First-principles data

TaZn2Ga (P4/mmm) / DFT-r2SCAN / G-modulus: 90 GPa / Young's modulus E: 225 GPa
SnRu2Sc (Fm-3m, cubic) / r²SCAN+rVV10 / G-modulus: 93 GPa / Young's modulus E: 240 GPa
Zr4BN3 (Pm-3m, cubic) / r²SCAN+rVV10 / G-modulus: 162 GPa / Young's modulus E: 397 GPa
Nb5Ba2O9 (P4/mmm, tetragonal) / DFT-r2SCAN / G-modulus: 116 GPa / Young's modulus E: 289 GPa
Pt2CuTe6 (P-31m, trigonal) / r²SCAN+D4 / G-modulus: 33 GPa / Young's modulus E: 82 GPa
LaCu3 (Pnma) / DFT-r2SCAN / G-modulus: 23 GPa / Young's modulus E: 63 GPa
WGa15Se40 (P1, triclinic) / r²SCAN+rVV10 / G-modulus: 13 GPa / Young's modulus E: 32 GPa
AlInN2 (Pna21, orthorhombic) / r²SCAN+rVV10 / G-modulus: 89 GPa / Young's modulus E: 228 GPa